At the rev-vdW-DF2//r2SCAN+rVV10 level, the reaction O-SiH(NMe2)2* + H → O-SiH(NMe2)* + HNMe2 (ligand's removal by a hydrogen atom; following O-H* + SiH(NMe2)3 → O-SiH(NMe2)2* + HNMe2; the grafted Si is bonded to one O of the surface) on α-cristobalite SiO2(101) surface with a single-silanol density of 4.9 nm⁻² (slab model with a 1.63 nm² lateral cell) (remark: not checked against measurements) shows a ΔE_ads before reaction (negative if bound) of -0.13 eV and a reaction energy ΔE, separated reactants → separated products of 0.09 eV. According to r2SCAN+rVV10, the etch step (*Si)3SiF + CF2(g) → (*Si)2SiF-CF2-*Si (CF2 inserting into the Si-Si back bond) on Si(111) terminated with one F per outermost Si atom (periodic surface cell, 1.15 nm² in area) (remark: not checked against measurements) has an adsorption energy of the reactant in the initial state, negative when bound of -0.24 eV and an energy of the product relative to the separated reactants of -1.22 eV. According to HSE06-D3(BJ)//r2SCAN+rVV10, the reaction GeH4(g) → GeH3* + H* (dissociative adsorption) at the two atoms of one dimer (bare Ge and bare Ge) on otherwise Cl-saturated Ge(001)(2×1) (slab model with a 2.56 nm² lateral cell) (remark: not checked against measurements) has a ΔE_ads before reaction (negative if bound) of -0.73 eV and a reaction energy at the most stable site found, from separated reactants to product of -1.99 eV. According to RPBE//r2SCAN+rVV10, the etch step (*Ge)GeCl3 + Cl(g) → *Ge• + GeCl4(g) (Cl• breaking the last Ge-Ge back bond; once the site has reacted with 2 Cl2) on Cl-terminated Si0.5Ge0.5(100)-(2×1) surface with one Cl per dimer atom (starting site geometry: one Ge bound to Cl (2.17 Å), Cl (2.17 Å), Cl (2.18 Å) and Ge (2.57 Å), cell area: 1.22 nm²) (remark: not checked against measurements; includes the strain of a crowded layer; one random arrangement of the alloy; without the halogen atom's spin-orbit coupling) has an adsorption energy of the reactant in the initial state, negative when bound of -0.14 eV, an overall reaction energy, separated reactants to separated products of -4.83 eV and a reaction energy with products still adsorbed, relative to the separated reactants of -4.61 eV. At the rev-vdW-DF2//r2SCAN+rVV10 level, the reaction O-H* + AlMe2(OiPr) → O-AlMe(OiPr)* + CH4 (first ligand exchange) on hydroxylated β-Ga2O3(010), with 5.8 terminal OH and 5.8 bridging OH per nm² (1.37 nm² cell) (remark: not checked against measurements) shows a ΔE_ads before reaction (negative if bound) of -1.87 eV, a reaction energy ΔE, separated reactants → separated products of -3.27 eV, an E(separated products, best site found) − E(separated reactants) of -3.51 eV, an energy change from separated reactants to products still adsorbed on the surface of -3.36 eV and a desorption energy of the gas-phase product of 0.09 eV. At the r2SCAN+rVV10 level, the etch step (*N)2(*NH)SiF + HF(g) → (*N)2SiF2···*NH2 (HF adding across the Si-N back bond (to *NH); biaxially strained by +4%) on (0001)-oriented β-Si3N4 covered by NH2 and NH species at respective areal densities of 6.0 and 6.0 per nm² (simulation box with 1.62 nm² in-plane area) (remark: not checked against measurements) shows an energy of adsorption before reaction (negative = favourable) of -0.74 eV, an energy change on forming the product from the separated reactants of 0.02 eV and a reaction energy from separated reactants to product at the most favorable site found of -0.09 eV. According to ωB97M-V//r2SCAN+rVV10, the reaction GaCl3(g) → GaCl2* + Cl* (dissociative adsorption; GaCl2 goes to the P atom and Cl to the In atom) at the two atoms of one dimer (bare In and bare P) on InP (001) (clean, 2x4 mixed-dimer reconstruction) (slab model with a 2.77 nm² lateral cell) (remark: not checked against measurements) has a ΔE_ads before reaction (negative if bound) of -2.12 eV and an E(product) − E(separated reactants) of -1.74 eV. At the HSE06-D3(BJ)//r2SCAN+rVV10 level, the reaction SiHCl3(g) → SiHCl2* + Cl* (dissociative adsorption; SiHCl2 goes to the C atom and Cl to the Si atom) at an atom of a step's edge and a top atom bonded to it (bare Si and bare C) on stepped 4H-SiC(000-1) surface with bilayer steps, H-terminated except at the reaction site (slab model with a 2.62 nm² lateral cell) (remark: not checked against measurements) shows a ΔE_ads before reaction (negative if bound) of -0.65 eV and an E(product) − E(separated reactants) of -3.70 eV.